Simulation summary

Ca3NiGa3 (space group P-1), Fe substituting for Ni, 1 in 4 / PET-OMat-S (machine-learned potential) / substitution energy: 1.12 eV
Bi2OS2 (space group Cmc21, no. 36), Pb replacing Bi (3-fold site), 1 in 12 / MACE-MPA-0 (machine-learned potential) / substitution energy: -0.25 eV
ordered Mg0.2Cd0.2Zn0.6Te (space group Imm2, no. 44) / PBEsol / mean electron effective mass: 0.09 m_e
PbGeN6Br2 (space group Pm, no. 6) / LDA / mean electron effective mass: 0.54 m_e